{"compound": "SrSe2", "space_group": "Pnnm", "method": "HSE06 hybrid DFT", "theoretical smallest direct gap [eV]": 2.596}